DFT results

When a surface O atom (bonded to Zn and Ga, and to B of the adsorbate; 0.5 Å below the adsorbate-free surface's top heavy atom) beside intact adsorbed BF3 on a-InGaZnO4 functionalized with OH at 6.9 groups/nm² (coverage 0.86 × 10¹⁴ cm⁻²) is calculated with r2SCAN+rVV10 (remark: one small patch, and a learned potential made the glass; the surface is metastable, as it has a lower form; partly dissociated, with a bond stretched by over 18%; a bond of the surface opens), the bond length d(O-Zn) is 1.91 angstrom, the bond length d(O-Ga) is 1.96 angstrom and the substrate–adsorbate bond distance d(O–B) is 1.42 angstrom.